At the rev-vdW-DF2 level, the CH$_{3}$N(CH$_{2}$)CHCN(CH$_{3}$)CH$_{3}$* + O* → CH$_{3}$N(CH)CHCN(CH$_{3}$)CH$_{3}$* + OH* step on the (0001) surface of Co shows a C-H distance in the transition state (breaking bond) of 1.53 Å, a H-O distance in the transition state (forming bond) of 1.23 Å, a magnitude of the transition state's imaginary frequency (rigid slab) of 1552 cm-1, a net Bader charge on the adsorbate in the transition state of -1.57 e and a zero-point correction to the forward barrier of -0.14 eV.
At the rev-vdW-DF2 level, the decomposition of surface-bound CH$_{2}$OH to surface-bound CHOH and hydrogen adatom on Mo(321) shows a C-H distance in the transition state (breaking bond) of 1.53 Å, a magnitude of the transition state's imaginary frequency (rigid slab) of 933 cm-1, a net Bader charge on the adsorbate in the transition state of -0.84 e and a zero-point correction to the forward barrier of -0.16 eV.
According to rev-vdW-DF2, cyclo[C(C)CCHCHCHCH]_ad + O_ad → cyclo[C(C)CCCHCHCH]_ad + OH_ad on the (10$\bar{1}$5) surface of Ru has a C-H distance in the transition state (breaking bond) of 1.43 Å, a H-O distance in the transition state (forming bond) of 1.24 Å, a magnitude of the transition state's imaginary frequency (rigid slab) of 1528 cm-1, a net Bader charge on the adsorbate in the transition state of -1.88 e and a zero-point correction to the forward barrier of -0.15 eV.
At the rev-vdW-DF2 level, the surface reaction CH$_{2}$CCH* → CHCCH* + H* on the Si-terminated IrSi(011) surface (axes b < a < c) shows a C-H distance in the transition state (breaking bond) of 1.72 Å, a magnitude of the transition state's imaginary frequency (rigid slab) of 754 cm-1, a net Bader charge on the adsorbate in the transition state of -1.49 e and a zero-point correction to the forward barrier of -0.16 eV.
According to rev-vdW-DF2, the reaction (Cp)* → cyclo[CCHCHCHCH]* + H* on Si-terminated tetragonal MoSi2(112) has a C-H distance in the transition state (breaking bond) of 1.54 Å, a magnitude of the transition state's imaginary frequency (rigid slab) of 1172 cm-1, a net Bader charge on the adsorbate in the transition state of -1.23 e and a zero-point correction to the forward barrier of -0.19 eV.
At the rev-vdW-DF2 level, CHNH$_{2}$(a) → CNH$_{2}$(a) + H(a) on TiN(100)-N/Ti shows a C-H distance in the transition state (breaking bond) of 2.03 Å, a magnitude of the transition state's imaginary frequency (rigid slab) of 456 cm-1, a net Bader charge on the adsorbate in the transition state of -0.28 e and a zero-point correction to the forward barrier of -0.18 eV.
According to rev-vdW-DF2, the reaction (MeCp)* → cyclo[C(CH2)CHCHCHCH]* + H* on Al/Sc-terminated Al3Sc(111) has a C-H distance in the transition state (breaking bond) of 1.65 Å, a magnitude of the transition state's imaginary frequency (rigid slab) of 788 cm-1, a net Bader charge on the adsorbate in the transition state of -1.35 e and a zero-point correction to the forward barrier of -0.19 eV.
At the rev-vdW-DF2 level, the reaction Rh(Cp)* → Rh(cyclo[CCHCHCHCH])* + H* on Rh(211) shows a C-H distance in the transition state (breaking bond) of 1.66 Å, a magnitude of the transition state's imaginary frequency (rigid slab) of 806 cm-1, a net Bader charge on the adsorbate in the transition state of -0.11 e and a zero-point correction to the forward barrier of -0.17 eV.